When CuAuF4 (C2/m) is calculated with vdW-DF2 (remark: doubtful: the cell and its end members may not have kept one structure), the energy of mixing ΔE_mix (reference states: AuF2 and CuF2, both in space group Cmce) is 16.54 meV atom⁻¹.